PET-MAD, on structures that it relaxed and DFT didn't predicts that the (1 1 -3) surface plane of hafnium cobalt silicide HfCo3Si2 [C2/m] (remark: on (11−3), O next to Hf, H to Co and Hf) has an energy barrier for H2O(ads) dissociation from a machine learning force field (MLFF), with structures optimised by the same model of 0.42 eV and a MLIP transition-state energy for H2O dissociation on MLIP-relaxed structures of -0.676 eV. PET-MAD, on structures that it relaxed and DFT didn't predicts that the (11-20) surface of Sc3Cu2Ga [P-3m1] (remark: on (11−20), O next to Sc, H to Cu and Sc) has an energy barrier for H2O(ads) dissociation from a machine learning force field (MLFF), with structures optimised by the same model of 0.03 eV, a MLIP transition-state energy for H2O dissociation on MLIP-relaxed structures of -0.99 eV and a machine-learned force field (MLFF) energy of side-by-side H2O dissociation products at MLFF-optimized geometries of -3.56 eV. PET-MAD, on structures that it relaxed and DFT didn't predicts that the CsCl-type zirconium cobalt (1 1 0) surface (remark: on (110), O nearest to Zr, H to Co) has an energy barrier for H2O(ads) dissociation from a machine learning force field (MLFF), with structures optimised by the same model of 0.23 eV and a MLIP transition-state energy for H2O dissociation on MLIP-relaxed structures of -0.84 eV. PET-MAD, on structures that it relaxed and DFT didn't predicts that the (11-20) surface of Cu2ZrSn [P63/mmc] (remark: on (11−20), O next to Zr, H to Cu and Zr) has an energy barrier for H2O(ads) dissociation from a machine learning force field (MLFF), with structures optimised by the same model of 0.60 eV, a MLIP transition-state energy for H2O dissociation on MLIP-relaxed structures of -0.46 eV and a machine-learned force field (MLFF) energy of side-by-side H2O dissociation products at MLFF-optimized geometries of -2.30 eV. PET-MAD, on structures that it relaxed and DFT didn't predicts that the (1 0 1) surface plane of tungsten silicide W2Si [Fddd] (remark: on (101), next to W) has an energy barrier for H2O(ads) dissociation from a machine learning force field (MLFF), with structures optimised by the same model of 0.60 eV, a MLIP transition-state energy for H2O dissociation on MLIP-relaxed structures of -0.49 eV and a machine-learned force field (MLFF) energy of side-by-side H2O dissociation products at MLFF-optimized geometries of -2.20 eV.